Relaxed structures from a DFT study of Ca on Cd's site at the I2 stacking fault on (0001) in CdSe (P63mc)

They can include metastable forms, forms that only their symmetry keeps from distorting, and reference structures, such as a clean host or a free molecule. Many lattices were held, and may come from another functional. Learned potentials proposed many of the starting structures, and made any amorphous part.

A periodic cell with the fault and a point defect at one site (1 Ca, 95 Cd and 96 Se atoms), relaxed in r2SCAN:
192
Lattice="13.0401 -7.5287 0 0 15.0574 0 -2.1733 -1.2548 28.355" pbc="T T T"
Cd 6.524 -3.762 0
Cd 10.873 -3.764 -0.002
Cd 0.004 0 0.01
Cd 4.353 0.001 0
Cd 8.696 0.001 0
Cd 2.179 3.767 0
Cd 6.524 3.765 0.001
Cd 0.006 7.527 0.001
Cd 4.35 7.527 0
Cd 2.178 11.294 -0.001
Se 6.521 -3.763 2.661
Se 10.872 -3.765 2.659
Se 0.002 -0.001 2.67
Se 4.35 0.001 2.662
Se 8.695 0 2.662
Se 2.177 3.764 2.663
Se 6.521 3.764 2.663
Se 10.866 3.764 2.656
Se 0.003 7.526 2.662
Se 4.348 7.527 2.662
Se 8.694 7.525 2.655
Se 2.176 11.294 2.66
Cd 10.864 -6.274 3.535
Cd 4.348 -2.508 3.54
Cd 8.697 -2.512 3.534
Cd 2.178 1.255 3.543
Cd 6.522 1.255 3.543
Cd 10.87 1.255 3.534
Cd 0.004 5.018 3.541
Cd 4.349 5.018 3.543
Cd 8.695 5.018 3.54
Cd 2.175 8.785 3.535
Cd 6.524 8.784 3.533
Cd 0 12.543 3.536
Se 10.857 -6.274 6.196
Se 4.345 -2.509 6.203
Se 8.695 -2.517 6.196
Se 2.171 1.253 6.206
Se 6.521 1.253 6.205
Se 10.873 1.255 6.196
Se 0.001 5.017 6.203
Se 4.346 5.02 6.206
Se 8.69 5.017 6.202
Se 2.168 8.788 6.196
Se 6.524 8.788 6.195
Se -0.005 12.539 6.197
Cd 6.519 -3.762 7.081
Cd 10.868 -3.767 7.082
Cd -0.012 -0.006 7.06
Cd 4.346 -0.001 7.086
Cd 8.702 -0.006 7.061
Cd 2.172 3.763 7.085
Cd 6.519 3.763 7.087
Cd 10.861 3.762 7.083
Cd 0.002 7.527 7.082
Cd 4.346 7.538 7.062
Cd 8.688 7.525 7.083
Cd 2.172 11.296 7.082
Se 6.518 -3.754 9.745
Se 10.874 -3.772 9.746
Se -0.033 -0.018 9.719
Se 4.344 0.008 9.749
Se 8.718 -0.017 9.72
Se 2.177 3.758 9.749
Se 10.853 3.756 9.747
Se 0.008 7.522 9.747
Se 8.679 7.522 9.747
Se 4.343 7.559 9.721
Se 2.17 11.305 9.746
Se 6.509 3.759 9.75
Cd 10.852 -6.281 10.622
Cd 4.344 -2.501 10.628
Cd 8.701 -2.516 10.62
Cd 2.134 1.232 10.591
Cd 6.551 1.234 10.595
Cd 10.874 1.247 10.622
Cd 0.005 5.013 10.63
Cd 8.682 5.013 10.631
Cd 4.342 5.057 10.595
Cd 2.171 8.795 10.621
Cd 6.516 8.795 10.622
Cd -0.014 12.54 10.621
Se 2.056 1.185 13.243
Se 6.632 1.187 13.246
Se 4.343 5.152 13.247
Se 10.833 -6.29 13.285
Se 4.343 -2.502 13.293
Se 8.718 -2.528 13.283
Se 10.893 1.239 13.285
Se 0.004 5.012 13.295
Se 8.68 5.013 13.296
Se 2.167 8.817 13.284
Se 6.519 8.818 13.285
Se -0.034 12.529 13.284
Cd 8.691 -5.018 14.189
Cd 2.138 -1.295 14.168
Cd 6.547 -1.294 14.17
Cd 10.873 -1.262 14.18
Cd -0.049 2.497 14.167
Ca 4.345 2.508 14.184
Cd 8.738 2.5 14.173
Cd 2.152 6.32 14.168
Cd 6.533 6.321 14.17
Cd 10.851 6.268 14.179
Cd -0.004 10.038 14.189
Cd 4.342 10.049 14.18
Se 8.691 -5.019 16.848
Se 2.175 -1.255 16.835
Se 6.513 -1.256 16.837
Se 10.862 -1.254 16.843
Se -0.002 2.513 16.835
Se 8.689 2.513 16.839
Se 2.167 6.274 16.836
Se 6.52 6.272 16.837
Se 10.866 6.275 16.842
Se -0.003 10.04 16.849
Se 4.344 10.037 16.843
Se 4.343 2.512 16.994
Cd 6.516 -3.763 17.728
Cd 10.866 -3.764 17.727
Cd 0.002 0.003 17.721
Cd 8.685 0.001 17.723
Cd 10.862 3.765 17.728
Cd -0.003 7.528 17.727
Cd 4.343 7.524 17.722
Cd 8.69 7.527 17.727
Cd 2.171 11.296 17.728
Cd 4.344 -0.022 17.772
Cd 2.148 3.779 17.771
Cd 6.537 3.777 17.776
Se 6.522 -3.764 20.391
Se 10.866 -3.764 20.391
Se 0.002 0.002 20.387
Se 4.347 -0.017 20.427
Se 8.693 0.002 20.388
Se 2.158 3.775 20.426
Se 6.534 3.773 20.43
Se 10.868 3.765 20.392
Se 0 7.531 20.391
Se 4.348 7.529 20.387
Se 8.695 7.53 20.391
Se 2.174 11.293 20.391
Cd 8.695 -5.019 21.27
Cd 2.163 -1.261 21.288
Cd 6.532 -1.261 21.289
Cd 10.867 -1.253 21.268
Cd -0.011 2.504 21.287
Cd 4.344 2.509 21.257
Cd 8.705 2.504 21.289
Cd 2.174 6.288 21.287
Cd 6.521 6.288 21.288
Cd 10.869 6.276 21.267
Cd 0.001 10.039 21.271
Cd 4.348 10.038 21.268
Se 8.697 -5.018 23.933
Se 2.173 -1.255 23.947
Se 6.529 -1.255 23.948
Se 10.872 -1.254 23.931
Se 0.001 2.508 23.947
Se 4.349 2.51 23.927
Se 8.702 2.508 23.947
Se 2.178 6.28 23.947
Se 6.524 6.281 23.947
Se 10.872 6.276 23.931
Se 0.003 10.04 23.934
Se 4.351 10.041 23.932
Cd 6.524 -3.767 24.817
Cd 10.868 -3.761 24.815
Cd 0.001 -0.001 24.826
Cd 4.351 0.004 24.811
Cd 8.703 -0.001 24.823
Cd 2.18 3.765 24.811
Cd 6.521 3.764 24.806
Cd 10.875 3.77 24.817
Cd 0.001 7.532 24.817
Cd 4.351 7.536 24.822
Cd 8.703 7.531 24.816
Cd 2.178 11.29 24.815
Se 6.525 -3.765 27.478
Se 10.872 -3.764 27.476
Se 0.003 0 27.486
Se 4.351 0.002 27.475
Se 8.699 -0.001 27.483
Se 2.179 3.764 27.474
Se 6.522 3.763 27.47
Se 10.872 3.767 27.479
Se 0.004 7.529 27.478
Se 4.35 7.53 27.482
Se 8.701 7.528 27.478
Se 2.178 11.294 27.476
Cd 8.696 2.512 28.349
Cd 6.526 6.271 28.348

A periodic cell with the fault and a point defect at one site (1 Ca, 95 Cd and 96 Se atoms), relaxed in r2SCAN:
192
Lattice="13.0401 -7.5287 0 0 15.0574 0 -2.1733 -1.2548 28.355" pbc="T T T"
Cd 0.002 0.001 0.012
Cd 4.343 0.001 0.011
Cd 2.172 3.761 0.01
Se 10.861 -3.764 2.649
Se 6.521 3.765 2.647
Se 2.171 11.288 2.649
Se 6.522 -3.767 2.65
Se 0.004 0.002 2.676
Se 4.338 0.002 2.675
Se 8.693 -0.005 2.651
Se 2.171 3.756 2.674
Se 10.861 3.762 2.651
Se -0.001 7.531 2.651
Se 4.343 7.53 2.651
Se 8.689 7.524 2.651
Cd 10.858 -6.273 3.526
Cd 4.345 -2.519 3.525
Cd 8.691 -2.511 3.536
Cd 6.524 1.257 3.525
Cd 10.864 1.253 3.531
Cd -0.008 5.022 3.525
Cd 4.35 5.021 3.525
Cd 8.691 5.017 3.536
Cd 2.171 8.782 3.536
Cd 6.518 8.782 3.53
Cd -0.003 12.539 3.525
Cd 2.172 1.254 3.585
Se 10.849 -6.265 6.187
Se 4.344 -2.531 6.186
Se 8.688 -2.51 6.2
Se 6.535 1.264 6.186
Se 10.864 1.253 6.192
Se -0.019 5.026 6.186
Se 4.362 5.027 6.186
Se 8.694 5.018 6.199
Se 2.171 8.779 6.2
Se 6.518 8.781 6.192
Se -0.001 12.527 6.187
Se 2.172 1.253 6.258
Cd 6.52 -3.771 7.08
Cd 10.86 -3.763 7.088
Cd -0.039 -0.023 7.055
Cd 4.383 -0.023 7.053
Cd 8.695 -0.001 7.08
Cd 2.172 3.807 7.054
Cd 6.522 3.766 7.089
Cd 10.863 3.759 7.079
Cd -0.005 7.53 7.08
Cd 4.347 7.531 7.08
Cd 8.687 7.527 7.079
Cd 2.171 11.286 7.087
Se 6.549 -3.786 9.744
Se -0.132 -0.077 9.705
Se 4.482 -0.078 9.704
Se 8.727 -0.015 9.744
Se 10.838 3.742 9.743
Se 2.173 3.919 9.704
Se 8.661 7.513 9.743
Se -0.003 7.564 9.744
Se 4.352 7.565 9.744
Se 10.877 -3.77 9.753
Se 6.511 3.758 9.754
Se 2.173 11.304 9.753
Cd 10.813 -6.281 10.631
Cd 4.379 -2.553 10.632
Cd 8.704 -2.516 10.633
Cd 6.575 1.247 10.634
Ca 2.176 1.255 10.585
Cd 10.868 1.254 10.649
Cd 8.683 5.012 10.634
Cd -0.021 5.069 10.635
Cd 4.367 5.069 10.631
Cd 2.174 8.795 10.633
Cd 6.522 8.783 10.649
Cd -0.033 12.504 10.632
Se 10.87 -6.267 13.297
Se 4.345 -2.511 13.298
Se 8.693 -2.507 13.296
Se 6.522 1.262 13.299
Se 10.87 1.255 13.309
Se -0.002 5.017 13.3
Se 4.354 5.017 13.297
Se 8.699 5.021 13.297
Se 2.176 8.782 13.297
Se 6.523 8.784 13.309
Se 0.008 12.547 13.297
Se 2.177 1.255 13.408
Cd 8.698 -5.015 14.184
Cd 2.176 -1.268 14.222
Cd 6.519 -1.25 14.173
Cd 10.867 -1.256 14.184
Cd -0.008 2.516 14.222
Cd 4.36 2.518 14.223
Cd 8.696 2.513 14.183
Cd 2.177 6.27 14.173
Cd 6.525 6.272 14.183
Cd 10.874 6.279 14.172
Cd 0.006 10.039 14.184
Cd 4.347 10.038 14.183
Se 8.694 -5.015 16.845
Se 6.52 -1.252 16.838
Se 10.866 -1.253 16.846
Se 8.699 2.514 16.845
Se 2.176 6.272 16.838
Se 6.527 6.276 16.845
Se 10.872 6.277 16.837
Se 0.005 10.036 16.846
Se 4.348 10.036 16.845
Se 2.176 -1.267 16.877
Se -0.009 2.517 16.877
Se 4.361 2.518 16.878
Cd 6.519 -3.76 17.724
Cd 10.856 -3.756 17.745
Cd 0.001 0 17.736
Cd 4.351 0 17.736
Cd 8.692 0.004 17.724
Cd 2.176 3.768 17.736
Cd 6.537 3.774 17.745
Cd 10.874 3.769 17.724
Cd 0.003 7.526 17.724
Cd 4.35 7.525 17.723
Cd 8.701 7.532 17.724
Cd 2.176 11.28 17.745
Se 6.522 -3.763 20.387
Se 10.866 -3.761 20.404
Se 0.001 0 20.398
Se 4.349 0 20.398
Se 8.694 0.002 20.387
Se 2.175 3.766 20.399
Se 6.526 3.767 20.404
Se 10.871 3.767 20.387
Se 0.002 7.529 20.388
Se 4.349 7.528 20.387
Se 8.698 7.531 20.387
Se 2.176 11.29 20.404
Cd 8.692 -5.019 21.272
Cd 2.175 -1.254 21.275
Cd 6.523 -1.254 21.27
Cd 10.867 -1.249 21.27
Cd 0.001 2.51 21.275
Cd 4.349 2.511 21.273
Cd 8.701 2.51 21.27
Cd 2.175 6.277 21.27
Cd 6.524 6.28 21.27
Cd 10.868 6.274 21.273
Cd -0.001 10.037 21.273
Cd 4.352 10.036 21.27
Se 8.694 -5.021 23.934
Se 2.172 -1.254 23.937
Se 6.519 -1.254 23.931
Se 10.867 -1.255 23.931
Se 0 2.508 23.937
Se 4.346 2.509 23.935
Se 8.697 2.51 23.932
Se 2.174 6.273 23.932
Se 6.522 6.277 23.932
Se 10.868 6.275 23.935
Se -0.001 10.039 23.935
Se 4.346 10.039 23.932
Cd 6.52 -3.764 24.806
Cd 10.867 -3.764 24.811
Cd 0 0 24.819
Cd 4.346 -0.001 24.812
Cd 8.694 0 24.806
Cd 2.172 3.764 24.812
Cd 6.521 3.765 24.804
Cd 10.867 3.767 24.814
Cd 0 7.528 24.806
Cd 4.347 7.529 24.806
Cd 8.696 7.528 24.814
Cd 2.173 11.294 24.811
Se 6.519 -3.765 27.467
Se 10.87 -3.767 27.474
Se -0.001 -0.001 27.481
Se 4.342 -0.004 27.475
Se 8.692 0 27.467
Se 2.168 3.762 27.474
Se 6.519 3.764 27.465
Se 10.865 3.769 27.476
Se -0.001 7.528 27.467
Se 4.346 7.528 27.468
Se 8.697 7.525 27.476
Se 2.173 11.297 27.474
Cd 8.692 -5.019 28.343
Cd 6.52 -1.256 28.344
Cd 10.865 -1.255 28.344
Cd 4.346 2.509 28.341
Cd 8.691 2.509 28.344
Cd 2.172 6.274 28.344
Cd 6.519 6.272 28.344
Cd -0.001 10.037 28.343
Cd 4.346 10.037 28.344

A periodic cell with the fault and a point defect at one site (1 Ca, 95 Cd and 96 Se atoms), relaxed in r2SCAN:
192
Lattice="13.0401 -7.5287 0 0 15.0574 0 -2.1733 -1.2548 28.355" pbc="T T T"
Cd 6.528 -3.766 0.01
Cd 10.863 -3.758 0.015
Cd 8.701 -0.002 0.003
Cd 6.53 3.769 0.018
Cd 10.864 3.762 0.007
Cd 0.002 7.536 0.01
Cd 4.35 7.535 0.003
Cd 8.691 7.526 0.007
Cd 2.177 11.286 0.015
Se 6.523 -3.766 2.671
Se 10.867 -3.764 2.674
Se 0.001 0 2.658
Se 4.346 -0.001 2.66
Se 8.696 -0.002 2.665
Se 2.173 3.763 2.66
Se 6.522 3.765 2.677
Se 10.865 3.763 2.669
Se 0.001 7.531 2.671
Se 4.347 7.53 2.665
Se 8.692 7.525 2.669
Se 2.175 11.291 2.675
Cd 10.868 -6.278 3.539
Cd 4.35 -2.508 3.544
Cd 6.52 1.25 3.54
Cd 2.173 1.254 3.537
Cd 10.865 1.254 3.548
Cd 0.003 5.019 3.544
Cd 4.343 5.02 3.54
Cd 6.52 8.781 3.548
Cd -0.001 12.55 3.539
Cd 8.694 -2.508 3.551
Cd 8.696 5.019 3.556
Cd 2.176 8.781 3.551
Se 10.867 -6.277 6.203
Se 4.347 -2.511 6.206
Se 8.693 -2.508 6.211
Se 6.52 1.249 6.203
Se 2.171 1.252 6.2
Se 10.861 1.254 6.209
Se -0.001 5.019 6.207
Se 4.342 5.021 6.203
Se 8.691 5.017 6.216
Se 2.176 8.781 6.211
Se 6.517 8.778 6.209
Se -0.002 12.548 6.202
Cd 6.521 -3.768 7.08
Cd 10.866 -3.768 7.081
Cd -0.001 -0.002 7.085
Cd 4.344 0 7.08
Cd 8.69 0 7.097
Cd 2.172 3.76 7.08
Cd 6.511 3.758 7.076
Cd 10.869 3.763 7.086
Cd -0.003 7.531 7.08
Cd 4.346 7.525 7.097
Cd 8.694 7.53 7.086
Cd 2.171 11.293 7.08
Se 6.529 -3.773 9.742
Se 10.867 -3.769 9.744
Se 0 -0.001 9.748
Se 4.342 -0.003 9.743
Se 2.169 3.761 9.743
Se 6.506 3.755 9.739
Se 10.866 3.766 9.747
Se -0.003 7.54 9.742
Se 8.694 7.527 9.747
Se 2.171 11.294 9.743
Se 8.691 -0.002 9.759
Se 4.345 7.526 9.759
Cd 10.867 -6.277 10.627
Cd 4.355 -2.517 10.602
Cd 8.697 -2.515 10.627
Cd 2.172 1.253 10.627
Cd 6.511 1.25 10.627
Cd 10.864 1.259 10.629
Cd -0.002 5.029 10.602
Cd 4.339 5.013 10.627
Cd 8.68 5.011 10.602
Cd 2.171 8.788 10.627
Cd 6.523 8.778 10.628
Cd -0.001 12.548 10.627
Se 10.87 -6.279 13.289
Se 4.37 -2.525 13.26
Se 8.701 -2.519 13.289
Se 6.506 1.249 13.29
Se 2.165 1.253 13.289
Se 10.865 1.266 13.291
Se -0.002 5.05 13.261
Se 4.335 5.01 13.289
Se 8.666 5.004 13.261
Se 2.169 8.795 13.289
Se 6.528 8.778 13.29
Se -0.001 12.554 13.289
Cd 2.204 -1.271 14.136
Cd -0.005 2.547 14.135
Cd 10.835 6.254 14.136
Cd 8.7 -5.027 14.18
Cd 6.528 -1.262 14.162
Cd 10.863 -1.245 14.163
Cd 4.335 2.503 14.183
Cd 8.681 2.504 14.163
Cd 2.172 6.284 14.162
Cd 6.508 6.267 14.163
Cd -0.003 10.048 14.181
Cd 4.353 10.033 14.162
Se 8.707 -5.028 16.844
Se 2.284 -1.318 16.786
Se 6.554 -1.272 16.825
Se 10.866 -1.217 16.826
Se 4.333 2.501 16.846
Se 8.661 2.49 16.826
Se 0 2.637 16.786
Se 10.757 6.211 16.788
Se 2.175 6.312 16.825
Se 6.486 6.255 16.826
Se 4.38 10.019 16.825
Se 0 10.054 16.844
Cd 6.536 -3.772 17.725
Cd 10.857 -3.714 17.711
Ca -0.001 0.001 17.748
Cd 4.396 -0.019 17.712
Cd 8.695 0 17.737
Cd 10.827 3.731 17.712
Cd 2.182 3.816 17.712
Cd 6.505 3.756 17.727
Cd 0.001 7.546 17.725
Cd 4.347 7.529 17.737
Cd 8.643 7.51 17.712
Cd 2.213 11.26 17.708
Se 6.523 -3.762 20.389
Se 10.873 -3.765 20.38
Se 4.349 -0.001 20.381
Se 8.696 0.002 20.396
Se 2.175 3.767 20.381
Se 6.524 3.766 20.39
Se 10.869 3.768 20.381
Se 0.003 7.529 20.389
Se 4.35 7.53 20.396
Se 8.698 7.528 20.381
Se 2.177 11.297 20.379
Se 0.005 0.002 20.553
Cd 8.698 -5.018 21.264
Cd 2.205 -1.27 21.321
Cd 6.519 -1.251 21.271
Cd 10.87 -1.259 21.268
Cd 0.005 2.544 21.321
Cd 4.349 2.51 21.263
Cd 8.701 2.514 21.271
Cd 2.176 6.272 21.271
Cd 6.527 6.278 21.271
Cd 10.844 6.26 21.319
Cd 0.004 10.041 21.264
Cd 4.346 10.043 21.268
Se 8.699 -5.019 23.93
Se 6.523 -1.254 23.935
Se 10.87 -1.253 23.932
Se 4.348 2.51 23.929
Se 8.695 2.511 23.934
Se 2.175 6.276 23.935
Se 6.522 6.275 23.935
Se 0.003 10.043 23.93
Se 4.35 10.04 23.932
Se 2.194 -1.264 23.975
Se 0.003 2.532 23.975
Se 10.851 6.265 23.974
Cd 6.525 -3.765 24.81
Cd 10.856 -3.753 24.835
Cd 0.002 0.001 24.788
Cd 4.364 0.01 24.836
Cd 8.697 0.001 24.809
Cd 10.869 3.75 24.835
Cd 2.191 3.774 24.836
Cd 6.52 3.764 24.811
Cd 0.002 7.534 24.81
Cd 4.349 7.531 24.81
Cd 8.681 7.537 24.835
Cd 2.178 11.278 24.836
Se 6.521 -3.764 27.474
Se 10.864 -3.76 27.493
Se 0.002 0.001 27.463
Se 4.353 0.005 27.494
Se 8.697 0.001 27.474
Se 2.182 3.766 27.494
Se 6.523 3.766 27.475
Se 10.87 3.759 27.494
Se 0.002 7.528 27.475
Se 4.35 7.53 27.475
Se 8.691 7.534 27.493
Se 2.176 11.288 27.494
Cd -2.167 -1.251 28.348
Cd 2.171 -1.252 28.35
Cd 0.002 2.505 28.35

A periodic cell with the fault and a point defect at one site (1 Ca, 95 Cd and 96 Se atoms), relaxed in r2SCAN:
192
Lattice="13.0401 -7.5287 0 0 15.0574 0 -2.1733 -1.2548 28.355" pbc="T T T"
Cd 6.522 -3.762 0.009
Cd 10.869 -3.764 0.005
Cd 4.361 -0.004 0.043
Cd 8.694 0 0.009
Cd 2.175 3.781 0.043
Cd 6.521 3.765 0.006
Cd 10.868 3.767 0.009
Cd 0.003 7.528 0.008
Cd 4.347 7.529 0.008
Cd 8.696 7.529 0.009
Cd 13.029 7.522 0.042
Cd 2.174 11.295 0.006
Se 6.522 -3.764 2.673
Se 10.869 -3.764 2.67
Se -0.011 -0.006 2.7
Se 4.358 -0.005 2.701
Se 8.695 0 2.672
Se 2.174 3.777 2.701
Se 6.52 3.765 2.671
Se 10.866 3.765 2.672
Se 0.001 7.53 2.671
Se 4.347 7.531 2.672
Se 8.693 7.529 2.672
Se 2.173 11.295 2.671
Cd 2.173 1.255 3.547
Cd 10.868 1.255 3.55
Cd 10.859 -6.27 3.564
Cd 4.348 -2.518 3.564
Cd 8.696 -2.51 3.551
Cd 6.529 1.259 3.564
Cd -0.006 5.026 3.564
Cd 4.354 5.026 3.563
Cd 8.693 5.019 3.552
Cd 2.174 8.786 3.551
Cd 6.521 8.784 3.55
Cd -0.001 12.539 3.565
Se 10.864 -6.273 6.225
Se 4.345 -2.513 6.224
Se 8.692 -2.511 6.214
Se 2.172 1.254 6.214
Se 6.521 1.257 6.224
Se 10.867 1.255 6.213
Se -0.004 5.019 6.225
Se 4.349 5.019 6.224
Se 8.694 5.019 6.215
Se 2.172 8.783 6.214
Se 6.52 8.784 6.213
Se -0.001 12.545 6.225
Cd 6.52 -3.766 7.097
Cd 10.863 -3.764 7.101
Cd 0 0 7.096
Cd 4.344 0 7.094
Cd 8.695 -0.001 7.092
Cd 2.172 3.763 7.094
Cd 6.523 3.766 7.101
Cd 10.864 3.763 7.097
Cd -0.001 7.53 7.097
Cd 4.346 7.531 7.092
Cd 8.691 7.527 7.097
Cd 2.172 11.289 7.101
Se 6.517 -3.763 9.758
Se 10.866 -3.767 9.762
Se -0.001 -0.001 9.759
Se 4.345 0 9.756
Se 8.694 -0.001 9.753
Se 2.173 3.762 9.757
Se 6.523 3.766 9.762
Se 10.867 3.764 9.759
Se 0 7.525 9.758
Se 4.346 7.529 9.753
Se 8.694 7.528 9.759
Se 2.171 11.293 9.762
Cd 10.867 -6.276 10.637
Cd 4.344 -2.508 10.634
Cd 8.692 -2.51 10.628
Cd 2.172 1.254 10.634
Cd 6.52 1.253 10.626
Cd 10.867 1.254 10.628
Cd 0.001 5.015 10.635
Cd 4.346 5.02 10.626
Cd 8.696 5.02 10.637
Cd 2.173 8.782 10.628
Cd 6.519 8.783 10.627
Cd -0.001 12.549 10.637
Se 10.869 -6.275 13.298
Se 4.341 -2.506 13.296
Se 8.693 -2.509 13.288
Se 2.172 1.253 13.296
Se 6.522 1.254 13.286
Se 10.867 1.253 13.287
Se 0.001 5.011 13.296
Se 4.347 5.02 13.286
Se 8.7 5.022 13.298
Se 2.174 8.782 13.288
Se 6.52 8.783 13.287
Se 0 12.55 13.298
Cd 8.692 -5.019 14.162
Cd 2.17 -1.252 14.185
Cd 6.52 -1.255 14.163
Cd 10.868 -1.256 14.163
Cd 0.001 2.504 14.185
Cd 4.349 2.51 14.16
Cd 8.694 2.509 14.163
Cd 2.174 6.273 14.164
Cd 6.52 6.273 14.163
Cd 10.872 6.276 14.185
Cd 0 10.036 14.161
Cd 4.347 10.039 14.163
Se 8.69 -5.018 16.821
Se 2.167 -1.251 16.847
Se 6.522 -1.257 16.824
Se 10.868 -1.252 16.824
Se 0 2.502 16.849
Se 4.35 2.511 16.82
Se 8.691 2.508 16.824
Se 2.173 6.276 16.824
Se 6.518 6.271 16.824
Se 10.874 6.278 16.848
Se 0 10.035 16.821
Se 4.35 10.037 16.823
Cd 6.52 -3.764 17.711
Cd 10.861 -3.761 17.701
Cd 4.352 0.003 17.701
Cd 8.693 -0.001 17.705
Cd 2.18 3.767 17.701
Cd 6.52 3.764 17.71
Cd 10.866 3.757 17.701
Cd 0.001 7.529 17.71
Cd 4.346 7.529 17.705
Cd 8.687 7.531 17.7
Cd 2.174 11.286 17.701
Cd 0 0 17.763
Se 6.519 -3.763 20.375
Se 10.85 -3.755 20.362
Se 0.001 0 20.435
Se 4.364 0.012 20.363
Se 8.694 0 20.366
Se 10.869 3.745 20.362
Se 2.192 3.774 20.362
Se 6.523 3.766 20.374
Se 0.001 7.529 20.374
Se 4.348 7.529 20.367
Se 8.678 7.54 20.361
Se 2.173 11.275 20.362
Cd 2.213 -1.276 21.231
Cd 0.001 2.553 21.23
Cd 10.829 6.252 21.231
Cd 8.69 -5.016 21.266
Cd 6.526 -1.255 21.254
Cd 10.866 -1.25 21.253
Cd 4.352 2.513 21.266
Cd 8.692 2.505 21.253
Cd 2.176 6.278 21.254
Cd 6.517 6.275 21.253
Cd 0.001 10.035 21.266
Cd 4.349 10.035 21.254
Se 8.706 -5.026 23.932
Se 2.309 -1.332 23.881
Se 6.556 -1.271 23.918
Se 10.866 -1.217 23.917
Se 4.336 2.503 23.932
Se 8.663 2.487 23.917
Se 0.002 2.663 23.879
Se 10.734 6.198 23.88
Se 2.178 6.313 23.918
Se 6.487 6.257 23.917
Se 4.379 10.017 23.918
Se 0.001 10.054 23.933
Cd 6.533 -3.771 24.813
Cd 10.85 -3.711 24.809
Ca 0.003 0 24.766
Cd 4.404 -0.01 24.811
Cd 8.696 0 24.826
Cd 10.83 3.723 24.811
Cd 2.193 3.819 24.811
Cd 6.509 3.757 24.813
Cd 0.001 7.544 24.813
Cd 4.349 7.529 24.825
Cd 8.638 7.518 24.812
Cd 2.212 11.25 24.815
Se 6.522 -3.763 27.478
Se 10.87 -3.763 27.476
Se 4.348 0 27.478
Se 8.695 0.001 27.487
Se 2.173 3.766 27.477
Se 6.521 3.765 27.478
Se 10.866 3.766 27.477
Se 0.001 7.53 27.478
Se 4.348 7.53 27.487
Se 8.695 7.528 27.478
Se 2.176 11.295 27.48
Se 0.001 0.002 27.586
